First-principles data

We ran PET-MAD-S 1.6 (machine-learned potential) on Mg2Zn3O5 (R3m, No. 160) (biaxial ε_∥ = -2.25%, (11-20) plane) and found that its volume per atom is 12 Å^3/atom.

When SnGe3S2Se2 (Pm) is calculated with rev-vdW-DF2, the ΔE_f is -0.4 eV per atom.

When Cd4Hg2SeS5 (P3m1, No. 156) is calculated with GLLB-SC, the calculated band gap is 1.0 eV.

We ran GFN1-xTB (tight binding) on In4NP2As (R3m, No. 160) and found that its volume per atom is 24 Å^3/atom.

We ran DFT (PBEsol) on Ag2CoSn (Fm-3m) and found that its total magnetic moment per atom is 0.4 Bohr magnetons per atom.

When Ga4Al2P5As (Cm) (-1% biaxial strain in the (001) plane) is calculated with DFT (PBE), the directional harmonic mean hole mass ⟨1/m_h*⟩⁻¹ is 0.306 m0.

When fluorite-type SiO2 (Fm-3m) is calculated with rigid-ion Morse (force field), the ΔE relative to I4/mmm is 1110 meV atom⁻¹.

We ran WC on La2YLuO6 (P3m1) and found that its calculated band gap is 4.0 eV.

We ran HSE06@PBE on Sr2NCl (R-3m, No. 166) (biaxial ε_∥ = -1%, (0001) plane) and found that its calculated band gap is 3.0 eV.

We ran SevenNet-0 (machine-learned potential) on Zr2CIn MAX phase and found that its bulk elastic modulus is 120 GPa. In the lab, it shows a bulk modulus of 127 GPa (MAX phase).

We ran GFN1-xTB (tight binding) on NbWS2Se2 (P-6m2, No. 187) (+3% axial strain along [0001] at fixed cross-section) and found that its near-Fermi-level density of states (DOS, window half-width ≈ 0.2 eV) is 0.839 states/eV per atom, its E(ε) − E(0) is 3.776 meV atom⁻¹ and its uniaxial stress (tension positive) is 2.030 GPa.

We ran DFT-LDA on CaCdSi2O6 (C2/c, No. 15) and found that its ΔE_f is -2.9 eV per atom.

When HfSTe (P-6m2) is calculated with DFT-LDA, the calculated band gap is 0.0 eV.

We ran rev-vdW-DF2 on VSn2S6 (P-3m1) (at 3 GPa) (remark: doubtful: the average over energy may be far from the value at the Fermi level itself, and can even change the other way) and found that its near-Fermi-level density of states (DOS, window half-width ≈ 0.2 eV) is 0.300 states/eV per atom.

We ran HSE06+D3(BJ) on Ga2Al2NP3 (Pm) and found that its calculated band gap is 1.8 eV.

When CuSbTe2O8 (Pm) is calculated with MACE-MPA-0 (machine-learned potential) (remark: without LO-TO splitting), the highest Γ-point phonon frequency is 738 cm^-1.